ScNiSn in P-62m was studied in r²SCAN, where its mean interband ε2 from 800 to 2500 nm equals 22.